Computed values

Calculations on GdHgGa in P6$_{3}$/mmc with PBEsol yield a total magnetic moment per atom of 2.46 μB/atom.
Calculations on Ag$_{2}$MoBr$_{6}$ in R-3 (+0.5% [11-20] uniaxial strain) with HSE06 yield a total magnetic moment per atom of 0.22 μB/atom.
Calculations on InCoGaF6 in C2 with r2SCAN+rVV10 yield a total magnetic moment per atom of 0.33 μB/atom.
With PBE+U, we obtain for GdNi$_{3}$In$_{6}$ in Pmmn a total magnetic moment per atom of 0.72 μB/atom.
Calculations on rhodochrosite (CMnO3) with HSE06 yield a total magnetic moment per atom of 0.00 μB/atom.
Calculations on L21 MnCo$_{2}$Si (-1.2% (001) biaxial strain) with PBEsol+SOC yield a total magnetic moment per atom of 1.25 μB/atom. When unstrained MnCo2Si (L2_1, Fm-3m) is measured, the saturation moment per atom is 1.24 μB.
Calculations on SrBaZrVO$_{6}$ in F-43m with PBEsol yield a total magnetic moment per atom of 0.10 μB/atom.
Calculations on HfVS$_{3}$Te in P3m1 (-3% (0001) biaxial strain) with LDA yield a total magnetic moment per atom of 0.16 μB/atom.
With SCAN, we obtain for MnNiGe$_{4}$ in P4/mmm a total magnetic moment per atom of 0.56 μB/atom.
Calculations on BaEu2Cu6Al3 in C2/m (+3.6% biaxial strain in the (010) plane) with HSE06 yield a total magnetic moment per atom of 1.27 μB/atom.
Calculations on C$_{2}$H$_{4}$N$_{2}$NiO$_{4}$ in P2$_{1}$/c with HSE06 (remark: not the ground state) yield a total magnetic moment per atom of 0.15 μB/atom.
With mBEEF, we obtain for Co8InSiAl6 in Fmmm (spins ferromagnetic) a total magnetic moment per atom of 0.19 μB/atom.